## Co(CO)₄ on the Si-terminated (111) surface of CoSi₂ precovered with 5.4 I/nm², slab cell with a surface area of 1.12 nm²
rev-vdW-DF2 results
longest C-O bond length within the adsorbate: 1.28 Å